Crystal & Symmetry & Case & Theory & Remark & Result \\
\hline
YAl$_3$N$_4$ & Cm & Pd incorporated on the Y sublattice (PdY), ordered alloy & DFT-r2SCAN & - & QTAIM charge of the Pd atom with the defect in the +3 charge state 0.40 e; QTAIM charge of the Pd atom with the defect in the +2 charge state 0.87 e; QTAIM charge of the Pd atom with the defect in the -1 charge state 0.46 e; QTAIM charge of the Pd atom with the defect in the -2 charge state 0.09 e; QTAIM charge of the Pd atom with the defect in the -3 charge state -0.40 e \\
α-PdCl2(110) & - & top Pd atom (originally bonded to 4 Cl) carrying 1 hfac (the surface has 1 Cl fewer), 1.55 nm² cell & r²SCAN+rVV10 & - & Pd Bader charge 0.82 e; sum of the Bader charges of the ligands -0.38 e; outward shift of the Pd atom 0.21 angstrom; bond length from the Pd atom to its nearest bonded surface atom 2.31 angstrom; no. of Pd-surface bonds left 3 \\
ordered Ga$_{0.875}$Al$_{0.125}$As & F$\bar{4}$3m & Pd incorporated on the Al sublattice (PdAl), ordered alloy & DFT-r2SCAN & this charge state isn't settled & QTAIM charge of the Pd atom with the defect in the +1 charge state -0.11 e \\
ordered In$_{0.125}$Al$_{0.875}$N & Cm & Pd incorporated on the In sublattice (PdIn), ordered alloy & DFT-r2SCAN & - & QTAIM charge of the Pd atom with the defect in the +2 charge state 0.96 e; QTAIM charge of the Pd atom with the defect in the +1 charge state 0.84 e; QTAIM charge of the Pd atom with the defect in the 0 charge state 0.72 e; QTAIM charge of the Pd atom with the defect in the -1 charge state 0.51 e; QTAIM charge of the Pd atom with the defect in the -2 charge state 0.12 e; QTAIM charge of the Pd atom with the defect in the -3 charge state -0.37 e \\